DFT results

## AlPd2 (Pnma), (100)-oriented surface, film thickness 10.8 Å
HISS+SOC results
remark: doubtful: it includes the strain energy of another functional's geometry
surface energy: 1.7 J/m²

## Mo6Nb2W (C2/m), (100)-oriented surface, film thickness 12.1 Å
PET-OMAD-S (machine-learned potential) results
surface energy: 3.2 J/m²

## BaClO2Sb (Cmcm), (100)-oriented surface, film thickness 11.6 Å
r2SCAN+D3(BJ) results
surface energy: 1.0 J/m²

## As2IrSc6 (P-62m), (10-10)-oriented surface, film thickness 12.6 Å
GGA-PBEsol results
surface energy: 1.1 J/m²

## Mg3Y2 (P4/mmm), (110)-oriented surface, film thickness 10.5 Å
r²SCAN results
surface energy: 1.0 J/m²

## CdSe (Pmmn), (100)-oriented surface, film thickness 10.8 Å
MACE-MPA-0 (machine-learned potential) results
surface energy: 0.2 J/m²

## Zr3RhNi2Ga3 (P-62m), (10-10) surface, 6.0 Å film
HISS results
remark: doubtful: it includes the strain energy of another functional's geometry
surface energy: 2.4 J/m²

## As6La5Y (C2/m), (010)-oriented surface, film thickness 6.4 Å
HSE results
remark: doubtful: it includes the strain energy of another functional's geometry
surface energy: 1.3 J/m²

## S5SeZn6 (P31m), (10-10)-oriented surface, film thickness 17.2 Å
Stillinger-Weber (force field) results
surface energy: 1.2 J/m²

## GeInTe3 (P21/m), (100)-oriented surface, film thickness 11.1 Å
MACE-MPA-0 (machine-learned potential) results
surface energy: 0.0 J/m²

## AsCuMg (P3m1), (11-20)-oriented surface, film thickness 6.2 Å
HSE12s results
remark: doubtful: it includes the strain energy of another functional's geometry
surface energy: 0.6 J/m²

## CMg2Rh6 (Fm-3m), (111)-oriented surface, film thickness 13.6 Å
vdW-DF2 results
remark: doubtful: it includes the strain energy of another functional's geometry
surface energy: 1.4 J/m²

## Ag2CuInS4 (I-4), (100)-oriented surface, film thickness 5.6 Å
r2SCAN+D3(BJ)-ATM results
remark: doubtful: it includes the strain energy of another functional's geometry
surface energy: 0.5 J/m²

## GeMg2N4Si (Pmn21), (010)-oriented surface, film thickness 11.4 Å
PBEsol+D3(BJ) results
remark: doubtful: it includes the strain energy of another functional's geometry
surface energy: 2.0 J/m²

## AuSbSrTe3 (P21/m), (010)-oriented surface, film thickness 6.6 Å
MACE-MPA-0 (machine-learned potential) results
surface energy: 0.3 J/m²

## Al4AuPd (P4/mmm), (101)-oriented surface, film thickness 3.4 Å
r2SCAN+D3(BJ)-ATM+SOC results
remark: doubtful: it includes the strain energy of another functional's geometry
surface energy: 1.2 J/m²